Calculations on BaBi2MnO8 (C2/m, #12) with PBEsol yield a heat of formation of -1.34 eV per atom.
Calculations on Al6CuSb2 (P-62m, #189) with PBEsol yield a heat of formation of 0.08 eV per atom.
With r2SCAN, we obtain for BaCaO6Zr2 (P4/mmm, #123) a heat of formation of -3.55 eV per atom.
With PBEsol, we obtain for C2CrMo2N4Nb3 (Cm, #8) a heat of formation of -0.63 eV per atom.